{"formula": "Cs3(SeH)Se", "sg": "P2_1/c, No. 14", "xc": "r2SCAN+rVV10", "bulk elastic modulus [GPa]": 14}
{"formula": "CeInSb2 (cerium indium antimonide)", "sg": "C222_1, No. 20", "xc": "r2SCAN+rVV10", "bulk elastic modulus [GPa]": 58}